When KLiCdSe$_{2}$ (potassium lithium cadmium selenide) [P3m1] is calculated with PET-MAD-S 1.6 (machine-learned potential) (remark: without LO-TO splitting), the highest-frequency Γ mode without LO–TO splitting is 304 cm^-1.
We ran MACE-MPA-0 (machine-learned potential) on Co$_{3}$Zn intermetallic [P$\bar{6}$m2] and found that its G$_{H}$ is 73.35 GPa, its E$_{VRH}$ is 191.7 GPa, its elastic stiffness c11 is 272.6 GPa, its elastic stiffness c12 is 130.8 GPa, its elastic stiffness c13 is 98.31 GPa and its elastic stiffness c33 is 288.4 GPa.